Simulation summary

DFT (r2SCAN) run on TaNb2O6(0 0 1) surface (P42/mnm), 4.4-Å-thick slab finished: WF = 2.90 eV